Crystal & Symmetry & System & Functional & Remark & Mean electron effective mass [m_e] \\
\hline
K₂AgTaS₄ & Fddd, orthorhombic & - & DFT-PBE & doubtful & 1.55 \\
CsNaF2 & R-3m & +0.5% biaxial strain in the (0001) plane & DFT-PBE & - & 0.44 \\
scandia & C2/m, monoclinic & - & DFT-PBEsol & - & 2.46 \\
Ge₃Si₅ & Cm, monoclinic & -1.5% uniaxial deformation along [100] & DFT-PBEsol & doubtful & 0.26 \\
aluminium tantalate & Cmmm, orthorhombic & - & DFT-PBEsol & - & 0.82 \\
Sn₃SSe₅ & - & ultrathin sheet & DFT-PBEsol & doubtful & 0.32 \\
YAlIn2N4 & Pmm2 & - & DFT-PBE & doubtful: the gap is so narrow that the bands may be inverted & 0.09 \\
InGaSSe & - & ultrathin sheet, in-plane strain: -1%, biaxial & DFT-r2SCAN & - & 0.24 \\
PtNi₂TeO₆ & R3, rhombohedral & - & DFT-PBE & - & 2.48 \\
manganese(II) sulfide & R3̄m, rhombohedral & - & DFT-PBEsol & - & 0.67 \\
HfZrSiGeO₈ & Cm, monoclinic & - & vdW-DF & - & 1.03 \\
SnSi₃C₄ & P4̄3m, cubic & -0.5% biaxial strain parallel to (111) & DFT-PBEsol & - & 0.62 \\
LiNaBr₂ & P4/mmm, tetragonal & - & AM05 & - & 0.32 \\
Sn₂GeMgO₄ & - & ultrathin sheet, uniaxial Δa/a0 = +1.6%, with a the shortest lattice vector & r²SCAN+rVV10 & - & 1.50 \\
MgSc2HfO6 & P-3m1 & on the lattice of MgAl2HfO6 & DFT-r2SCAN & - & 0.87 \\
LaSc₅Al₂O₁₂ & Cm, monoclinic & using the LaY₅Al₂O₁₂ cell parameters & DFT-PBE & doubtful & 7.07 \\
ScNiP & F4̄3m, cubic & - & DFT-r2SCAN & - & 1.09 \\
Ge2SeTe & - & sheet, +1% uniaxial strain in its plane, at right angles to a shortest lattice vector & DFT (LDA) & - & 0.60 \\
Hf2ZrSiO8 & C222 & on the lattice of Hf2ZrTiO8 & DFT-r2SCAN & - & 0.96 \\
KScTi₂O₆ & Amm2, orthorhombic & using the KScZr₂O₆ cell parameters & DFT-PBE & - & 2.32 \\
Sn₃Ge₅S₄Se₄ & - & ultrathin sheet, in-plane strain: +2%, biaxial & GLLB-SC & - & 0.22 \\
Ge2HfZrO6 & P4/mmm & - & DFT-PBE & doubtful & 0.29 \\
Sc₅Al₂N₇ & C2/m, monoclinic & - & DFT-PBE & doubtful: the gap is so narrow that the bands may be inverted & 0.29 \\
tantala & Pbam, orthorhombic & - & DFT-PBE & - & 0.73 \\